Formula, Symmetry, System, Functional, Remark, Result
HZO, "P2₁, #4", "chromium incorporated on the zirconium sublattice (CrZr), an ordered alloy, with the pure elements as reservoirs", r2SCAN with HSE06 band edges, not checked against measurements, midgap formation energy 5.13 eV; ground-state defect charge for EF − EV = Eg/2 -1 e
hydrogenated amorphous silicon carbide (SiC:H) with 42% H (modelled as Si40C44H60), -, "reaction Si-CH3 + HF → Si-F + CH4 of one molecule with one Si-CH3 bond, lowest found in a search over such bonds", PBE0-D3(BJ) on r2SCAN+rVV10 geometries, the same calculation in r2SCAN+rVV10 missed its lab check on reaction energies; the glass is a bond-switching model, "energy change on reaction (starting from the free gas and the empty glass, by-product lost to the gas phase, negative if energetically favoured) -1.68 eV"